At the r2SCAN level, a Bi atom occupying a Sn lattice site (11-fold site) in Rh3 Sc2 Sn2 in No. 160 (1 in every 8 substituted) shows a density of states within about 0.4 eV of the Fermi energy of 0.327 states/eV per atom.
According to r2SCAN, a Pt atom occupying an Y lattice site in CrB-type yttrium monosilicide (12.5% Pt substitution) has a density of states within about 0.4 eV of the Fermi energy of 0.471 states/eV per atom.
At the r2SCAN+D3(BJ) level, a neutral Zr-on-Sn antisite defect in S1 Sn3 Zr5 in No. 193 (36-atom host supercell) shows a density of states within about 0.4 eV of the Fermi energy of 0.524 states/eV per atom.
According to r2SCAN, a neutral Ni-on-Si antisite (site 1 of 3) in Ca2Pt3NiSi4 in P-4m2 (30-atom cell) has a density of states within about 0.4 eV of the Fermi energy of 0.526 states/eV per atom.
At the AM05 level, Mn substituting for Mg (next to 5 Au, 3 In and 6 Mg) in Mg4Au3In in R-3m (6.25% Mn) shows a density of states within about 0.4 eV of the Fermi energy of 0.308 states/eV per atom, a spin polarisation in the vicinity of the Fermi level of -12.17 %, a total spin magnetic moment of the cell of 3.668 μB and a maximum spin magnetic moment on a single atom of 3.822 μB.
At the r2SCAN+SOC level, Cu2 La3 Zn7 in No. 12 shows a density of states within about 0.4 eV of the Fermi energy of 0.588 states/eV per atom.
According to LDA, a Pb atom occupying a Zr lattice site (next to 6 C) in C3 In2 N3 Zr8 in No. 164 (1 in every 24 substituted) has a density of states within about 0.4 eV of the Fermi energy of 0.326 states/eV per atom.
According to rev-vdW-DF2, Ge1 S4 Se2 Sn3 Te2 in No. 8 has a density of states within about 0.4 eV of the Fermi energy of 0.171 states/eV per atom.